Within r²SCAN, cubic Sr$_2$NiO$_4$ (space group Fd$\bar{3}$m) is found to have an average spin moment per Ni atom including induced moments of 3.99 μ_B.
Within r²SCAN, orthorhombic MoRh$_2$Cu (space group Pmmn) is found to have a colour parameter L* of 83, a CIE 1976 a* coordinate of 1, a CIE b* of -1 and a C* value in CIELAB color space of 1.
Within r²SCAN, tetragonal SrCa$_2$MgPd (space group P4/mmm) is found to have a magnetic moment of 0.09 μ_B/atom.
Within r²SCAN, tetragonal Hf$_3$Co$_2$Au (space group P4/mmm) is found to have an average Bader volume of Hf of 14.4 Å3, an average Bader volume of Co of 17.9 Å3 and an average Bader volume of Au of 23.7 Å3.
tetragonal Sr$_5$Sn$_3$ (space group I4/mcm) was studied in r²SCAN, where its shear modulus equals 20.7 GPa, its Young's modulus of elasticity equals 50.2 GPa, its Poisson ratio equals 0.21, its crystal density equals 4.33 g/cm^3, its inverse volume compressibility equals 28.4 GPa and its universal anisotropy equals 0.37.
Ca2Pd3In5 (space group Cmc21) was studied in r²SCAN, where its number of 4d electrons per palladium atom in filled states equals 9.4, its centroid of the occupied Pd 4d PDOS (E$_F$ = 0) equals -3.16 eV, its number of 5s electrons per indium atom in filled states equals 1.2, its centroid of the occupied In 5s PDOS (E$_F$ = 0) equals -5.56 eV, its number of 5p electrons per indium atom in filled states equals 2.2 and its centroid of the occupied In 5p PDOS (E$_F$ = 0) equals -2.73 eV.
monoclinic ordered Ga$_{0.5}$Al$_{0.5}$ (space group C2/m) was studied in r²SCAN, where its bulk modulus K equals 74 GPa.
Pd3ZnAl2 (space group P4/mmm) was studied in r²SCAN, where its worst-axis resistivity scaling figure of merit ρ$_0$ × λ equals 9.24 ×10⁻¹⁶ Ω m².
Within r²SCAN, triclinic Ba$_2$Co$_2$Ge$_2$N (space group P$\bar{1}$) is found to have an E$_f$ of -0.50 eV/atom.
Within r²SCAN, orthorhombic Ca$_4$Pt$_3$Au (space group Pmm2) is found to have a colour parameter L* of 75, a CIE 1976 a* coordinate of 1, a CIE b* of -1 and a C* value in CIELAB color space of 1.
Within r²SCAN, tetragonal Mg$_2$Ni$_5$AlB$_2$ (space group P4/mbm) is found to have an Al quadrupolar coupling constant C$_Q$ (absolute value) of 1.65 MHz, a highest nuclear quadrupole resonance frequency of aluminum of 0.495 MHz, an electric field gradient V$_{zz}$ at B of -0.48 ×10²¹ V/m², a η of the EFG at B of 0.53, a B quadrupolar coupling constant C$_Q$ (absolute value) of 0.474 MHz and a highest nuclear quadrupole resonance frequency of boron of 0.248 MHz.
Within r²SCAN, orthorhombic Cu$_{14}$AlSi (space group Amm2) is found to have a plasma frequency of 6.09 eV, an rms band velocity at the Fermi level of 7.38 ×10⁵ m/s, a figure of merit ρ$_{0λ}$ of 10.6 ×10⁻¹⁶ Ω m², a lowest plasma frequency ω$_p$ of 5.79 eV, a maximum Drude plasma frequency of 6.54 eV and a ρλ product along the best axis of 9.94 ×10⁻¹⁶ Ω m².
Within r²SCAN, tetragonal aluminium arsenide (space group P4$_2$/mnm) is found to have a shear modulus of 29.7 GPa, a Young's modulus of elasticity of 77.8 GPa, a Poisson ratio of 0.31, a crystal density of 3.53 g/cm^3, an inverse volume compressibility of 67.8 GPa and a universal anisotropy of 0.56. Experimentally, AlAs (F-43m) has a shear modulus of 44 GPa, a Young's modulus of 116 GPa, a Poisson's ratio of 0.27 and a density of 3.7 g/cm³. Experimentally, AlAs (zincblende, F-43m) has a bulk modulus of 77 GPa.
BaCdSbH (space group P4/nmm) was studied in r2SCAN+rVV10, where its elastic tensor component C$_{11}$ equals 91.6 GPa, its elastic tensor component C$_{12}$ equals 17.9 GPa, its elastic tensor component C$_{13}$ equals 26.6 GPa, its elastic tensor component C$_{33}$ equals 35.3 GPa, its elastic tensor component C$_{44}$ equals 26.2 GPa and its elastic tensor component C$_{66}$ equals 19.8 GPa.
Within r²SCAN, tetragonal Sr$_2$Pt$_4$GaGe$_3$ (space group P$\bar{4}$m2) is found to have a Bader partial charge averaged over Sr sites of 1.43 e, a Bader partial charge averaged over Pt sites of -1.08 e, a Bader partial charge averaged over Ga sites of 0.52 e and a Bader partial charge averaged over Ge sites of 0.31 e.
Within r²SCAN, tetragonal Y$_2$NbRu$_5$B$_2$ (space group P4/mbm) is found to have an unscreened Drude plasma energy of 3.73 eV, a minimum Drude plasma frequency over polarization directions of 3.03 eV, a first (lowest) plasmon energy of 13.26 eV, an α$_s$ (opaque sample) of 45 %, a light transmittance τ$_v$ of a 10 nm layer of 19 % and a width of the hyperbolic region of 0.00 eV.